Computed values

We ran PBE0-D3(BJ) on gaseous Fe(allyl)2 and found that its shortest Fe–C bond distance between the central atom and a ligand is 2.005 angstrom, its longest Fe-C bond length, centre to ligand is 2.049 angstrom, its central Fe atomic charge from intrinsic atomic orbitals is 0.99 e and its QTAIM charge on the central Fe is 0.88 e.
We ran ωB97X-D3(BJ) on gaseous Fe(CO)4(OH2) (name: aquatetracarbonyliron) and found that its distance from the Fe centre to the nearest ligand C atom is 1.771 angstrom, its longest Fe(center)–C(ligand) distance is 1.817 angstrom, its iron–oxygen distance (centre to ligand) is 2.129 angstrom, its C-Fe-C bond angle (min.) is 90 degrees, its largest C–Fe–C bond angle is 122 degrees and its smallest C–Fe–O bond angle is 89 degrees.
We ran ωB97X-D3(BJ) on gaseous Fe(CO)4(OH2)⁻ (doublet, in loosely held pieces, anion of: aquatetracarbonyliron) and found that its Fe-C distance (min.) is 1.759 angstrom.
We ran ωB97X-D3(BJ) on gaseous Fe(C4H6)(CO)2 (name: (butadiene)dicarbonyliron) (remark: a ground state's spin is unsure) and found that its distance from the Fe centre to the nearest ligand C atom is 1.836 angstrom, its longest Fe(center)–C(ligand) distance is 2.129 angstrom, its C-Fe-C bond angle is 115 degrees, its smallest C-Fe-C4H6 angle is 114 degrees and its largest C-Fe-C4H6 angle is 131 degrees.